DFT results

Task: estimate the DFT (r2SCAN) result for a Zn atom (neighbours O at 1.91, 1.92, 1.96 and 2.14 Å; nearest metal In at 3.03 Å) in InGaZnO₄ with an amorphous structure (defect-free, quenched sample 1) (remark: not checked against measurements; a learned potential made the glass).
Answer: Zn 1s binding energy shift in the initial-state approximation, relative to the Zn mean in the pristine film 0.48 eV

Task: estimate the DFT (r2SCAN) result for a Zn atom (neighbours O at 1.93, 1.94 and 2.04 Å; H at 1.59 Å; nearest metal Zn at 2.64 Å; 1.59 Å from the defect) at an O vacancy holding two H (charge 0; as two H on metals; the missing O was bonded to 2 In and 2 Zn; nearest metals Zn at 1.9 Å, Zn at 2.3 Å, In at 2.4 Å, In at 2.6 Å and Zn at 2.7 Å) in a-In-Zn-O (cation ratio In:Zn = 1:3) (remark: not checked against measurements; a learned potential made the glass; includes a lasting rearrangement of the glass; with the core hole its sign may differ).
Answer: Zn 1s binding energy shift in the initial-state approximation, relative to the Zn mean in the pristine film 0.62 eV and initial-state Zn 1s core-level binding energy shift relative to the same atom in the defect-free structure 0.60 eV

Q: What does DFT (r2SCAN) give for a Zn atom (bonded to 4 O; to 5 O without the defect; 2.39 Å from the defect) at an O vacancy (charge +2; the missing O was bonded to 2 In and 2 Zn; nearest metals Zn at 2.2 Å, Zn at 2.4 Å, In at 2.5 Å, In at 2.7 Å and Ga at 2.9 Å) in amorphous mixed oxide of indium, gallium and zinc in the atomic proportions 2:1:1 (remark: not checked against measurements; a learned potential made the glass; includes a lasting rearrangement of the glass; without the cell's charged background, about 0.2 eV higher per unit of positive charge; with the core hole its sign may differ)?
A: The Zn 1s binding energy shift in the initial-state approximation, relative to the Zn mean in the pristine film is 0.62 eV and the initial-state Zn 1s core-level binding energy shift relative to the same atom in the defect-free structure is 0.70 eV.